First-principles data

With CCSD(T)//ωB97X-D3(BJ), we obtain for SiF4 + AlH3 → SiHF3 + AlH2F (gas-phase ligand exchange) (remark: not checked against measurements) a reaction enthalpy at 298 K of -43.8 kJ/mol. With HSE06 ΔSCF on r2SCAN+rVV10 geometries, we obtain for a C atom (in CHF2; bonded to H and 2 F, and to C of the surface) of reacted CF2 (turned into CHF2 (with H from the slab, on C)) on α-cristobalite SiO2(101) slab terminated by 2.4 Me3SiO and 2.4 OH groups per nm² of surface (coverage 0.61 × 10¹⁴ cm⁻²) (remark: its lab check passed, but had no case like this; one of several forms of this termination; other products may be lower) a core-level C 1s binding energy (from the vacuum level of the adsorbate-free surface, calibrated to one measured line) of 295.06 eV. Calculations on an O atom (neighbours In at 2.13 Å (which has 6 O), In at 2.17 Å (5 O), In at 2.18 Å (5 O), In at 2.24 Å (5 O)) in a-InZnO (In:Zn = 2:1) (defect-free, melt-quenched sample 2) with r²SCAN (remark: not checked against measurements; a learned potential made the glass) yield an initial-state O 1s binding-energy shift (relative to its element's mean in the defect-free film) of -0.10 eV. With r2SCAN-D4//ωB97X-D3(BJ), we obtain for the gas-phase electron–PH(NH2) collision process yielding the P(NH2)⁺ fragment ion, a neutral H atom and 2 free electrons (remark: not checked against measurements; a structure keeps a stray imaginary mode) a thermochemical threshold energy at 0 K of 10.77 eV. With r2SCAN-D4//ωB97X-D3(BJ), we obtain for the gas-phase dissociative ionization e⁻ + SnMe3(OAc) → SnMe3⁺ + OAc + 2 e⁻ (remark: not checked against measurements) a thermochemical threshold energy at 0 K of 10.17 eV. Calculations on W at an interstitial site in alpha-aluminium oxide in No. 167 (lowest-energy configuration for each charge state) with DD-r2SCAN (remark: not checked against measurements) yield a relaxation volume (charge +2, Fermi level at the valence band top) of 20.5 Å³ and a relaxation volume (charge +2, Fermi level at the conduction band bottom) of 36.6 Å³. Calculations on CH2CO* dissociation to CHCO* + H* at the (0001) surface of cobalt with RPBE//rev-vdW-DF2 yield an activation barrier from the adsorbed reactant of 0.38 eV and an energy of the transition state relative to the gas-phase reactant of 0.01 eV. Calculations on an O vacancy near the interface of Al2O3 on Ga-terminated GaAs(001) (0.1 Å into the amorphous Al2O3 from interface 1, the upper cation-terminated (001) face of GaAs against Al2O3, total charge +1, reaction: H in the O vacancy → the vacancy + H on a nearby anion) with HSE06 + transition-state theory with a kT/h prefactor (remark: one path at one site in one model; the products have a lower arrangement; not checked against measurements) yield a log10 of the zero-point-corrected reverse rate per second (at 125 °C) of 8.6 and a log10 of the zero-point-corrected reverse rate per second (at 400 °C) of 10.6. With HSE06 (partly with r2SCAN force constants) + T-matrix and Boltzmann transport, we obtain for a vacancy on O's site in ZnInGaO4 in R3m (ordered model, (1 Ga + 3 Zn)-coordinated O site, neutral, 1e20 defects/cm³, 300 K, relaxation-time approximation) (remark: the same calculation in r2SCAN missed its lab check; the real, disordered material conducts heat much less well; a lower structure may have been missed; this charge state may not be the stable one) a phonon frequency (below which 50% of the heat is carried) of 1.4 THz and a phonon mean free path (below which 50% of the heat is carried) of 210 nm. Calculations on Co-doped Σ5 (210)[001] symmetric tilt grain boundary in fcc Rh (dopant on Rh site, 1.24 dopant atoms/nm²) with GGA-PBEsol yield a magnetic moment of the Co solute of 1.68 μB. Calculations on CH2NH2* dissociation to CHNH2* + H* at the (111) surface of molybdenum with harmonic transition-state theory on RPBE//rev-vdW-DF2 yield a log10 of the forward rate constant in s⁻¹ (200 °C) of 7.1, a log10 of the forward rate constant in s⁻¹ (300 °C) of 8.1, a log10 of the forward rate constant in s⁻¹ (400 °C) of 8.9 and a log10 of the backward rate constant in s⁻¹ (300 °C, per site at unit coverages) of 7.1. Calculations on polar orthorhombic (Pca21) ZrO2 with Ba on 3.12% of the cation sites and compensating vacancies on 1.56% of the O sites ((001) film at -3% biaxial strain, one quasi-random Zr31BaO63 cell, uniform polarization reversal with the polar and spacer layers swapping roles) with LDA (remark: not checked against measurements) yield a switching barrier of 61.3 meV per formula unit, an energy of the reversed state relative to the start, with the dopants left in place of 41.0 meV per formula unit and a spontaneous polarization (half the charge switched along c) of 59.5 μC/cm². With RPBE//rev-vdW-DF2, we obtain for the reaction Me-amd* + HI* → HMe-amd* + I* on Ir(111) (HMe-amd: N,N'-dimethylacetamidine, Me-amd: N,N'-dimethylacetamidinate) an activation barrier from the separately adsorbed reactants of 0.48 eV. Calculations on BaRh2Si2 in No. 14 (r²SCAN geometry, b < c < a setting) with GGA-PBEsol yield a mean Fermi velocity of 3.54 ×10⁵ m/s. Calculations on the bimolecular gas-phase abstraction step H + InCl3 → InCl2 + HCl with r2SCAN-D4//ωB97X-D3(BJ) yield a reaction enthalpy at 298 K of -77.4 kJ/mol. With r2SCAN with semicore states, we obtain for an O atom (bonded to 4 Zn at 1.87 to 2.14 Å) in amorphous In-Ga-Zn-O (In:Ga:Zn = 1:1:4) (defect-free, melt-quenched sample 1) (remark: such values missed their lab check; a learned potential made the glass; the sign means little, as η is near 1) a quadrupole coupling C_Q of ¹⁷O of -3.25 MHz. Calculations on (111) cleavage with Zn replacing Cu atoms at the fracture plane in copper in No. 225 (Zn areal density 4.52 nm⁻², i.e. 1 per 4 in-plane primitive cells, uncharged cell, interlayer spacing 2.06 Å at the cut) with PBEsol on rescaled r2SCAN geometries (remark: not checked against measurements) yield a relaxed work of separation (both faces together) of 3.09 J/m². With PBEsol on r2SCAN+rVV10 geometries, we obtain for a coherent rutile TiO2/ZrO2 multilayer with periodic (001) stacking (1 and 1 cation planes in turn, stress-free, space group Cmc21, the ideal rutile cell's axes a ≤ b) (remark: not checked against measurements) a mean Born effective charge of Zr along a of 6.06 e, a mean Born effective charge of Zr along b of 6.06 e, a mean Born effective charge of Zr along c of 6.44 e, a mean Born effective charge of Ti along a of 5.44 e, a mean Born effective charge of Ti along b of 5.44 e and a mean Born effective charge of Ti along c of 5.85 e. Calculations on an O atom (neighbours Zn at 1.99 Å (which has 4 O), In at 2.10 Å (5 O), In at 2.17 Å (6 O), In at 2.18 Å (5 O); 2.84 Å from the defect) at an O vacancy (charge +1; the missing O was bonded to 2 In and 1 Zn; nearest metals In at 2.0 Å, In at 2.1 Å, Zn at 2.3 Å, Zn at 2.9 Å and Ga at 3.6 Å) in amorphous In-Ga-Zn-O (In:Ga:Zn = 2:1:2) with r²SCAN (remark: a learned potential made the glass; it may ionize in a larger cell; this form is never the stable one in HSE06) yield a net s spin on the atom (in its PAW sphere) of 0.007 electrons and a net p spin on the atom (in its PAW sphere) of 0.035 electrons. Calculations on gaseous SiCl3(dmae)⁺ (doublet, cation of: trichloro(2-dimethylaminoethoxy)silane) with ωB97X-D3(BJ) yield a Hirshfeld spin population on the 2-dimethylaminoethoxo ligand of 1. Calculations on an isolated pair of neutral Na and K atoms (lowest electronic state found) with scalar-relativistic r2SCAN yield an energy of the next electron configuration found above the lowest (0.35 Å apart) of 0.93 eV, an energy of the next electron configuration found above the lowest (0.5 Å apart) of 0.26 eV, an energy of the next electron configuration found above the lowest (0.6 Å apart) of 0.11 eV, an energy of the next electron configuration found above the lowest (0.7 Å apart) of 0.22 eV, an energy of the next electron configuration found above the lowest (0.8 Å apart) of 0.47 eV and an energy of the next electron configuration found above the lowest (0.9 Å apart) of 0.66 eV. Calculations on interstitial O in beta-gallia (lowest-energy configuration for each charge state) with DD-r2SCAN (remark: the supercell may bias an open shell's anisotropy; not checked against measurements) yield a slope of the formation energy with tensile biaxial strain in the (001) plane (charge +1, Fermi level at the valence band top) of -144 meV/% and a slope of the formation energy with tensile strain under uniaxial stress along [100] (charge +1, Fermi level at the valence band top) of -22 meV/%. With r2SCAN+rVV10, we obtain for a free-standing (010) film of 4 cation layers cut from polar orthorhombic (Pca21) HfO2 (polar axis c, with 2 H2O taken up on each face per 26 Å² cell) (remark: not checked against measurements) an effective coordination number in cation layer 1 (counted from the surface, mean of both faces) of 6.8 and an effective coordination number in cation layer 2 (counted from the surface, mean of both faces) of 6.9. With PBEsol on HSE06 geometries, we obtain for O on the C site in β-carborundum (polytype: 3C, defect charge: +1, total spin: 1/2, approx. defect point group: Td) (remark: the cell is far too small for this state) a net spin on all the C atoms of 0.23 electrons, a net spin on all the O atoms of 0.02 electrons and a net spin on all the Si atoms of 0.74 electrons.